{"formula": "Ba4PSe2Br", "sg": "P2/m", "xc": "r²SCAN+rVV10", "volume [A^3/atom]": 36.2}
{"formula": "HfPt5", "sg": "Cmmm", "xc": "r²SCAN", "⟨V_Bader⟩(Hf) [Å3]": 11.1, "⟨V_Bader⟩(Pt) [Å3]": 16.8}
{"formula": "La2Pd3PtSn2", "sg": "P3m1", "case": "119Sn Mössbauer spectroscopy", "xc": "r²SCAN", "average isomer shift relative to CaSnO3 or SnO2 [mm/s]": 1.65}
{"formula": "FeNi14Ru", "sg": "Amm2", "xc": "r²SCAN", "⟨V_Bader⟩(Fe) [Å3]": 9.8, "⟨V_Bader⟩(Ni) [Å3]": 10.7, "⟨V_Bader⟩(Ru) [Å3]": 14.1}
{"formula": "Cs2WBr2F4", "sg": "I4/mmm", "xc": "r²SCAN+U+rVV10", "abs(m_spin) on W (SOC) [μB]": 0.87}
{"formula": "KBaNpO4", "sg": "I4mm", "xc": "r²SCAN+U", "maximum spin moment within an atomic sphere [μB]": 1.74}
{"formula": "SrAg3In3", "sg": "Pmmn", "xc": "r²SCAN", "interband contribution to ε_2 at 0.5 eV": 106, "interband contribution to ε_2 at 0.75 eV": 69, "interband contribution to ε_2 at 1 eV": 48, "interband contribution to ε_2 at 1.25 eV": 36, "interband contribution to ε_2 at 1.5 eV": 22, "interband contribution to ε_2 at 2 eV": 14}
{"formula": "TiV5Mn4", "sg": "P4/mmm", "xc": "r²SCAN", "normalized volume derivative of the magnetic moment, (V/M)(dM/dV)": 2.23, "bulk modulus of elasticity [GPa]": 81.9}
{"formula": "Sr2Rh3PtAs4", "sg": "P-4m2", "xc": "r²SCAN", "calculated bandgap [eV]": 0.00}
{"formula": "Hf2Ti3Bi2", "sg": "C2/m", "xc": "r²SCAN", "density of states at the Fermi level [per eV per atom]": 0.50}
{"formula": "RhNb3S6", "sg": "P6322", "xc": "r²SCAN", "d_NN(Rh–S) [Å]": 2.41, "d_NN(Nb–S) [Å]": 2.46}
{"formula": "PaPuSe4", "sg": "P4/mmm", "xc": "r²SCAN+rVV10", "average QTAIM charge of Pa [e]": 2.18, "average QTAIM charge of Pu [e]": 1.74, "average QTAIM charge of Se [e]": -0.98}
{"formula": "TlNpSe2Cl", "sg": "P2_1/m", "xc": "HSE06", "calculated bandgap [eV]": 1.81}
{"formula": "C8H20BiCuI5N", "sg": "P-1", "xc": "r²SCAN+rVV10", "⟨V_Bader⟩(N) [Å3]": 7.2, "⟨V_Bader⟩(H) [Å3]": 6.3, "⟨V_Bader⟩(Bi) [Å3]": 24.9, "⟨V_Bader⟩(Cu) [Å3]": 16.0, "⟨V_Bader⟩(C) [Å3]": 8.8, "⟨V_Bader⟩(I) [Å3]": 48.0}
{"formula": "Ag3Fe2Br8", "sg": "C2/m", "xc": "r²SCAN+U+rVV10", "V_zz(Fe) [×10²¹ V/m²]": 15.1, "EFG asymmetry parameter η at the Fe site": 0.48}
{"formula": "Y2Pd3PtGa4", "sg": "P-4m2", "xc": "r²SCAN", "optical dielectric constant (real part, 633 nm)": -9.0, "imaginary part of the relative permittivity at 633 nm": 11}
{"formula": "Zr6ZnAl", "sg": "P4/mmm", "xc": "r²SCAN", "mean ε2 over 800–2500 nm (interband only, no Drude term)": 52}
{"formula": "CsK3Cd2Sn2", "sg": "Pm", "xc": "r²SCAN", "d_NN(Cd–Sn) [Å]": 2.78, "d_NN(K–Sn) [Å]": 3.72, "d_NN(Cs–K) [Å]": 3.84, "shortest K–K bond length [Å]": 3.85}
{"formula": "K3PuCl6", "sg": "R-3", "xc": "r²SCAN+rVV10 shifted to the HSE06 gap", "direct absorption edge (α = 1 μm⁻¹) [eV]": 6.12, "calculated offset of the absorption onset above the band gap [eV]": 2.46, "direct absorption edge (α = 10 μm⁻¹) [eV]": 6.35, "589 nm absorption coefficient due to k-conserving transitions [per μm]": 0.00, "theoretical maximum power conversion efficiency of a 0.5 μm thick solar cell from direct absorption [%]": 0.0}
{"formula": "Fr2CrAs2", "sg": "Ibam", "xc": "r²SCAN+rVV10", "calculated fundamental gap including spin–orbit effects [eV]": 0.00}
{"formula": "Ba3U4O12", "sg": "C2/m", "xc": "r²SCAN+U", "⟨V_Bader⟩(Ba) [Å3]": 23.7, "⟨V_Bader⟩(U) [Å3]": 16.5, "⟨V_Bader⟩(O) [Å3]": 15.8}
{"formula": "CoFeN2", "sg": "R3m", "xc": "r²SCAN", "ħω_p (intraband, unscreened) [eV]": 2.70, "lowest volume plasmon energy E_p [eV]": 17.98, "solar-weighted absorptance of an optically thick sample [%]": 44, "visible light transmittance of a 10 nm film [%]": 24, "mean ε2 over 800–2500 nm (interband only, no Drude term)": 32}
{"formula": "Ca2GeS4", "sg": "P2_1", "xc": "r²SCAN", "d_NN(Ge–S) [Å]": 2.20, "d_NN(Ca–S) [Å]": 2.85}
{"formula": "Y2ZnPdO6", "sg": "P21/c", "xc": "r²SCAN", "V_zz(Y) [×10²¹ V/m²]": -8.29, "EFG asymmetry parameter η at the Y site": 0.49, "V_zz(Zn) [×10²¹ V/m²]": -1.60, "EFG asymmetry parameter η at the Zn site": 0.87, "Zn NQCC (absolute value) [MHz]": 4.72, "highest nuclear quadrupole resonance frequency of zinc [MHz]": 1.27}